Within r²SCAN+rVV10, cesium mercury zinc bromide (Cs₂HgZn₂Br₆) (space group P1̄) is found to have a field gradient Vzz (Hg) of -5.50 ×10²¹ V/m² and a field gradient's asymmetry (Hg) of 0.66.
Within r²SCAN, Mn2Ir (space group Pnma) is found to have a field gradient Vzz (Ir) of 7.30 ×10²¹ V/m², a field gradient's asymmetry (Ir) of 0.21, a quadrupole coupling size (Ir) of 144 MHz and a highest NQR line (Ir) of 72.6 MHz.
rubidium mercury cadmium chloride (Rb₂HgCdCl₆) (space group I4/m) was studied in r²SCAN+rVV10, where its field gradient Vzz (Hg) equals 12.0 ×10²¹ V/m² and its field gradient's asymmetry (Hg) equals 0.01.
Within r²SCAN, TiIrPd intermetallic (space group Cmcm) is found to have a field gradient Vzz (Ir) of -16.5 ×10²¹ V/m² and a field gradient's asymmetry (Ir) of 0.58.
Within r²SCAN+rVV10, cesium rubidium gold bromide (CsRbAuBr) (space group R3m) is found to have a field gradient Vzz (Au) of 0.52 ×10²¹ V/m², a field gradient's asymmetry (Au) of 0.00, a quadrupole coupling size (Au) of 6.92 MHz and a highest NQR line (Au) of 3.46 MHz.
Within r²SCAN, nickel gold germanide (Ni₃AuGe₆) (space group R3̄m) is found to have a field gradient Vzz (Au) of -25.6 ×10²¹ V/m², a field gradient's asymmetry (Au) of 0.00, a quadrupole coupling size (Au) of 338 MHz and a highest NQR line (Au) of 169 MHz.
Within r²SCAN, BaCaPt₂ intermetallic (space group P6̄m2) is found to have a field gradient Vzz (Pt) of -40.4 ×10²¹ V/m² and a field gradient's asymmetry (Pt) of 0.00.
Within r²SCAN+rVV10, potassium gold thallium oxide (K₂AuTlO) (space group P2₁/m) is found to have a field gradient Vzz (Au) of 12.2 ×10²¹ V/m², a field gradient's asymmetry (Au) of 0.08, a quadrupole coupling size (Au) of 162 MHz and a highest NQR line (Au) of 80.9 MHz.
strontium molybdenum telluride (SrMo₆Te₆) (space group P6̄) was studied in r²SCAN+rVV10, where its field gradient Vzz (Sr) equals 0.03 ×10²¹ V/m².
Sr₂Au₂Zn₃ intermetallic (space group C2/m) was studied in r²SCAN, where its field gradient Vzz (Au) equals 21.3 ×10²¹ V/m² and its field gradient's asymmetry (Au) equals 0.29.
Within r²SCAN, potassium sodium gold arsenide (KNa₃Au₂As₂) (space group Pm) is found to have a field gradient Vzz (Au) of -47.0 ×10²¹ V/m² and a field gradient's asymmetry (Au) of 0.44.
W₃Ni₂Ir₂ intermetallic (space group Cmmm) was studied in r²SCAN, where its field gradient Vzz (Ir) equals -3.64 ×10²¹ V/m² and its field gradient's asymmetry (Ir) equals 0.96.